Computed values

1. single Na adatom on free-standing pristine graphene under 2% biaxial tensile strain: RPBE on r2SCAN+rVV10 geometries (remark: not checked against measurements) penetration barrier through the sheet from the landing site 12.72 eV
2. wurtzite GaN (space group P63mc), Cd on Ga's site next to Si on Ga's site, charge 0, C1 symmetry, local vibrational mode: the 8th highest of 10 found about its light atoms, in a phonon gap: DFT-r2SCAN (remark: the defect has a further local mode, which wasn't calculated) polar angle θ of the displacement relative to c (defect Si) 71 degrees
3. an extra Ti atom in amorphous AlN, charge +2, Fermi level at mid-gap, mean over cells' lowest sites: PBEsol on r2SCAN geometries (remark: not checked against measurements; a learned potential made the glass) solution energy referenced to bulk Ti 0.06 eV, solution energy with a gas-phase Ti atom as reference -5.77 eV
4. gas-phase ligand exchange Sc(acac)3 + AlH3 → ScH(acac)2 + AlH2(acac), acac: acetylacetonate: r2SCAN-D4 on a saddle from the learned potential OrbMol-v2 (remark: not checked against measurements; DFT didn't confirm this saddle) electronic energy change from the separated reactants to the transition structure on the singlet potential energy surface -32.8 kJ/mol